DFT results

In3NAs2 (I-4m2) / GGA-PBEsol / volume per atom 23 Å³/atom
ordered Ni3Ge0.5Si0.5 (P4/mmm) / GGA-PBE / volume per atom 11 Å³/atom
cubic SrMoO3 (Pm-3m) / GGA-PBE / DOS within ~0.2 eV of E_F 0.376 states/eV per atom / Hill-averaged shear modulus G_H 78.32 GPa / Young's modulus E in the Hill approximation 205.6 GPa / C11 319.9 GPa / C12 113.7 GPa / C44 65.09 GPa; vs measured: shear modulus 70 GPa (cubic perovskite)
HgPNI2 (Amm2), pressurized to 3 GPa / rev-vdW-DF2 (remark: doubtful: the k-points may have missed a band edge, or a crossing of bands) / electron band mass 0.71 m_e
Li3Mn3SbO8 (C2/m), +1.2% (001) biaxial strain / GGA-PBEsol / length of lattice vector a 10.38 Å / unit-cell edge length b 6.217 Å / cell parameter along the c axis 6.060 Å / density ρ 4.536 g cm⁻³ / average nearest-neighbor distance ⟨d_NN⟩ 1.992 Å / shortest O nearest-neighbour distance 1.942 Å
ordered Si0.5Ge0.5 (P3m1), +1.6% (0001) biaxial strain / GFN1-xTB (tight binding) / strain energy per atom 5.742 meV atom⁻¹ / average in-plane stress (tensile positive) 2.417 GPa
BaMg2Bi2 (P-3m1) / r²SCAN / incompressibility 36 GPa
Ga4TeSeS2, sheet / LAK (remark: doubtful) / ionization energy 6.0 eV